Calculated properties

Within ωB97M-V//ωB97X-D3(BJ), gaseous GaEtCl (name: chloro(ethyl)gallium) is found to have a √⟨r²⟩ of the excess-electron orbital at the anion's equilibrium structure of 2.1 Å.

gaseous In(vinyl)2 (name: divinylindium) was studied in ωB97M-V//ωB97X-D3(BJ), where its √⟨r²⟩ of the excess-electron orbital at the anion's equilibrium structure equals 2.1 Å.

gaseous GaEt2Cl (name: chlorodiethylgallium) was studied in ωB97M-V//ωB97X-D3(BJ), where its √⟨r²⟩ of the excess-electron orbital at the anion's equilibrium structure equals 2.1 Å.

gaseous MoCp(NO) (name: (cyclopentadienyl)(nitrosyl)molybdenum) was studied in ωB97M-V//ωB97X-D3(BJ), where its √⟨r²⟩ of the excess-electron orbital at the anion's equilibrium structure equals 2.1 Å.

gaseous RhH(CO)3 (name: tricarbonylhydridorhodium) was studied in ωB97M-V//ωB97X-D3(BJ), where its √⟨r²⟩ of the excess-electron orbital at the anion's equilibrium structure equals 2.1 Å.

Within ωB97M-V//ωB97X-D3(BJ), gaseous CF2ClI (name: chlorodifluoroiodomethane) is found to have a √⟨r²⟩ of the excess-electron orbital at the anion's equilibrium structure of 2.1 Å.

gaseous Mo(CO)4(NH3) (name: amminetetracarbonylmolybdenum) was studied in ωB97M-V//ωB97X-D3(BJ), where its √⟨r²⟩ of the excess-electron orbital at the anion's equilibrium structure equals 2.3 Å.

Within ωB97M-V//ωB97X-D3(BJ), gaseous RhI(CO)3 (name: tricarbonyliodorhodium) is found to have a √⟨r²⟩ of the excess-electron orbital at the anion's equilibrium structure of 2.2 Å.